DFT results

clean Ru(0001), MoCl5 adsorbed on a full inhibitor layer of acetylacetone (enol) (bound by Hacac → C5H7O2* + ½ H2; 2.5 per nm²), 10 Pa gas pressure, 1.57 nm² cell / transition-state theory on rev-vdW-DF2//r2SCAN+rVV10 (remark: not checked against measurements; it binds more strongly between the inhibitors; the adsorbed precursor is ionized, so this holds only at about one per cell; with estimated vibrations) / log10 of the equilibrium fractional coverage by the intact molecule, ignoring reactions (400 °C): -2.5
amorphous SiO2 with 4.1 OH/nm², bis(cyclopentadienyl)dimethylhafnium adsorbed on a full inhibitor layer of (dimethylamino)trimethylsilane (bound by SiMe3(NMe2) + H* → SiC3H9* + C2H7N; 2.8 per nm²), 10 Pa gas pressure, 1.45 nm² cell / transition-state theory on rev-vdW-DF2//r2SCAN+rVV10 (remark: not checked against measurements; one patch of a glass that a learned potential made; the slab has a lower form; with estimated vibrations) / log10 of the equilibrium fractional coverage by the intact molecule, ignoring reactions (250 °C): -10.0
pristine TiN(100), MoOCl4 adsorbed on a full inhibitor layer of aniline (bound by aniline → C6H6N* + ½ H2; 4.5 per nm²), less one molecule per cell,, 10 Pa gas pressure, 1.78 nm² cell / transition-state theory on rev-vdW-DF2//r2SCAN+rVV10 (remark: not checked against measurements; with estimated vibrations) / log10 of the equilibrium fractional coverage by the intact molecule, ignoring reactions (400 °C): 0.0
amorphous Si3N4 with 4.3 NH2 and 4.3 NH per nm², tetrakis(dimethylamido)titanium adsorbed on a full inhibitor layer of acetic acid (bound by AcOH + NH2* → C2H3O2* + NH3; 4.3 per nm²), less one molecule per cell,, 1.16 nm² cell, gas at 10 Pa / transition-state theory on rev-vdW-DF2//r2SCAN+rVV10 (remark: not checked against measurements; one patch of a glass that a learned potential made; the slab has a lower form; with estimated vibrations) / log10 of the equilibrium fractional coverage by the intact molecule, ignoring reactions (250 °C): -9.0
amorphous Al2O3 with 7.2 OH per nm², bis(cyclopentadienyl)cobalt adsorbed, 1.11 nm² cell, gas at 10 Pa / transition-state theory on optB88-vdW//r2SCAN+rVV10 (remark: not checked against measurements; one patch of a glass that a learned potential made; the slab has a lower form) / log10 of the equilibrium fractional coverage by the intact molecule, ignoring reactions (250 °C): -4.0
bare W(110), MoO2Cl2 adsorbed on a full inhibitor layer of pyridine (bound by pyridine → C5H4N* + ½ H2; 4.7 per nm²), less one molecule per cell,, 1.48 nm² cell, gas at 10 Pa / transition-state theory on r2SCAN+rVV10 (remark: not checked against measurements; it binds more strongly between the inhibitors; the adsorbed precursor has a lower state, perhaps behind a barrier; the inhibitors move aside, over an unknown barrier; with estimated vibrations) / log10 of the equilibrium fractional coverage by the intact molecule, ignoring reactions (400 °C): 0.0
amorphous HfO2 with 6.7 OH/nm², bis(cyclopentadienyl)dimethylhafnium adsorbed on a full inhibitor layer of (dimethylamino)trimethylsilane (bound by SiMe3(NMe2) + H* → SiC3H9* + C2H7N; 2.5 per nm²), 10 Pa gas pressure, 1.19 nm² cell / transition-state theory on r2SCAN+rVV10 (remark: not checked against measurements; one patch of a glass that a learned potential made; with estimated vibrations) / log10 of the equilibrium fractional coverage by the intact molecule, ignoring reactions (250 °C): -7.5
Cu2O(100) with 5.6 bridging OH/nm² (model of native copper oxide), bis(ethylcyclopentadienyl)ruthenium adsorbed on a full inhibitor layer of acetylacetone (enol) (bound by Hacac + OH* → C5H7O2* + H2O; 2.8 per nm²), less one molecule per cell,, 10 Pa gas pressure, 1.43 nm² cell / transition-state theory on HSE06-D3(BJ)//r2SCAN+rVV10 (remark: not checked against measurements; with estimated vibrations) / log10 of the equilibrium fractional coverage by the intact molecule, ignoring reactions (250 °C): -5.2